{"compound": "symmetric (221)[1-10] tilt GB (Σ = 9) in CsCl-type NiAl decorated with O interstitials", "system": "solute coverage 1.35 atoms/nm²", "method": "RPBE", "remark": "not checked against measurements; a lower structure may exist", "segregation energy relative to the equivalent site in bulk NiAl (negative if bound), most stable site [eV]": -1.77}